Simulation summary

chalcopyrite silver gallium telluride, rhenium replacing gallium (Re_Ga), 1 in 8 | PET-OMAD-S (machine-learned potential) | energy of substitution 3.73 eV
1T-SnSe2 [P-3m1], Pd substituting for Sn, 1 in 9 | hybrid DFT (HSE06) (remark: doubtful: it includes the strain energy of another functional's geometry) | energy of substitution 0.17 eV
TiV₈Mo₃ [P3m1, No. 156], tantalum replacing molybdenum (Ta_Mo) (next to 3 Mo, 1 Ti and 12 V), 1 in 9 | DFT (r2SCAN) | energy of substitution -0.49 eV
Ni3Ti-type TiPd₃, rhenium replacing titanium (Re_Ti) (site 2 of 2), 1 in 12 | DFT (r2SCAN) (remark: doubtful) | energy of substitution 3.95 eV
Ni₂AuSn₄ [R-3m, No. 166], lithium replacing gold (Li_Au), 1 in 4 | r2SCAN+SOC (remark: doubtful: it includes the strain energy of another functional's geometry) | energy of substitution 0.08 eV
SnGeSi₄ [P3m1, No. 156], gallium replacing germanium (Ga_Ge) (next to 1 Ge and 3 Si), 1 in 6 | DFT (r2SCAN) | energy of substitution -0.11 eV
ordered Cd₀.₂₅Hg₀.₅Zn₀.₂₅S [I-42m, No. 121], gallium replacing zinc (Ga_Zn), 1 in 4 | r2SCAN+SOC | energy of substitution 0.81 eV
NiAgCu₂Al₆ [P3m1, No. 156], gold replacing nickel (Au_Ni), 1 in 4 | hybrid DFT (HSE06) | energy of substitution 1.19 eV
LiMn3S4F2 [P-3m1], P substituting for S (3-fold site), 1 in 12 | rVV10 | energy of substitution 1.55 eV
Mg₇Ga₄ [P-6m2, No. 187], silicon replacing gallium (Si_Ga) (11-fold site), 1 in 12 | r2SCAN+SOC | energy of substitution 0.31 eV
alpha-boron [R-3m, No. 166], substitutional tin (Sn_B) (6-fold site), 1 in 48 | DFT (LDA) (remark: doubtful: it includes the strain energy of another functional's geometry) | energy of substitution 7.10 eV
ScTiCu₄Al₂ [P4/mmm, No. 123], mercury replacing aluminum (Hg_Al) (14-fold site), 1 in 8 | hybrid DFT (HSE06) (remark: doubtful: it includes the strain energy of another functional's geometry) | energy of substitution 0.71 eV
Sc3Co8Sn [P3m1], Ru substituting for Co (site 1 of 4), 1 in 24 | N12 (remark: doubtful: it includes the strain energy of another functional's geometry) | energy of substitution -0.04 eV
ScFe₂Al₄ [I4/mmm, No. 139], thallium replacing aluminum (Tl_Al), 1 in 16 | DFT (r2SCAN) | energy of substitution 1.66 eV
PbCd₃Se₂Te₂ [Cm, No. 8], bismuth replacing tellurium (Bi_Te) (next to 4 Cd), 1 in 8 | DFT (PBEsol) | energy of substitution 1.52 eV
2H-tungsten ditelluride, germanium replacing tellurium (Ge_Te), 1 in 16 | r2SCAN+rVV10 | energy of substitution 1.79 eV